Calculated properties

compound & space group & functional & theoretical least direct gap [eV] \\
\hline
AlNi2Na3O6 & No. 5 & r2SCAN+U & 1.38 \\